With OFR2, we obtain for trigonal CsRbSeF6 (P3m1) an electron effective mass of 1.73 m_0.

With DFT (PBEsol), we obtain for monoclinic Ti2HgI2Br2 (C2/m) (remark: doubtful: the gap is so narrow that the bands may be inverted) an electron effective mass of 0.99 m_0.

With TM, we obtain for tetragonal Ga3BP4 (P-4m2) an electron effective mass of 0.34 m_0.

Calculations on rhombohedral titanium(IV) nitride (R-3m) with mTASK (remark: doubtful: the gap is so narrow that the bands may be inverted) yield an electron effective mass of 0.29 m_0.

Calculations on monoclinic SbSeS (Cm) with r²SCAN+rVV10 yield an electron effective mass of 0.27 m_0.

Calculations on monoclinic NaLiK2S2 (C2) with r2SCAN meta-GGA yield an electron effective mass of 0.34 m_0.

Calculations on MgBePb2P2As2 (P1) with HSE06 hybrid DFT (remark: doubtful) yield an electron effective mass of 0.19 m_0.

Calculations on orthorhombic CaYCuSe3 (Cmcm) with r2SCAN meta-GGA yield an electron effective mass of 0.76 m_0.

With r2SCAN meta-GGA, we obtain for PbAg2S2 (P-3m1) an electron effective mass of 0.19 m_0.

With AM05, we obtain for rhombohedral Ba2CaB2O6 (R-3m) an electron effective mass of 0.51 m_0.

With rSCAN, we obtain for triclinic Cu2Al2S2TeSe (P1) an electron effective mass of 0.23 m_0.

With rev-vdW-DF2, we obtain for tetragonal K2Ca2SbBi (P4mm) an electron effective mass of 0.19 m_0.

With r2SCAN meta-GGA, we obtain for Mg3Cd3SeTe5 (P3m1) an electron effective mass of 0.16 m_0.

With HSE06 hybrid DFT, we obtain for cubic LiBC4As4 (P-43m) an electron effective mass of 6.31 m_0.

With r²SCAN+rVV10, we obtain for rhombohedral AsSb3Se4Te2 (R3m) an electron effective mass of 0.11 m_0.

Calculations on tetragonal Hf2Pt2AlSb (I-42d) with DFT (PBEsol) yield an electron effective mass of 0.73 m_0.

Calculations on cubic LiZrIrSn (F-43m) with HSE06 hybrid DFT (remark: doubtful) yield an electron effective mass of 5.49 m_0.

With SCAN+rVV10, we obtain for HgI2Br (P1) an electron effective mass of 0.61 m_0.

With DFT (PBEsol), we obtain for SrCaNI (R3m) an electron effective mass of 0.50 m_0.

With HSE06 hybrid DFT, we obtain for SrB2O4 (Cccm) an electron effective mass of 0.86 m_0.

Calculations on tetragonal Ga2CS (P-4m2) with r2SCAN meta-GGA yield an electron effective mass of 0.27 m_0.

With r2SCAN meta-GGA, we obtain for tetragonal MgAl2Se4 (P-42m) an electron effective mass of 0.23 m_0.

With r2SCAN meta-GGA, we obtain for trigonal LaMnSbO6 (P312) an electron effective mass of 1.33 m_0.

Calculations on orthorhombic Be2SeS (Cmmm) with r2SCAN meta-GGA yield an electron effective mass of 0.46 m_0.